DFT results

At the linear response in PBEsol level, CuSeTe (space group #31) shows an electron-phonon coupling constant λ of 0.61. According to linear response in PBEsol, La₃Mg (space group #221) has an electron-phonon coupling constant λ of 1.35. At the linear response in PBEsol level, cubic P₂Si shows an electron-phonon coupling constant λ of 0.18. At the linear response in PBEsol level, GeTh (space group #225) shows an electron-phonon coupling constant λ of 0.09.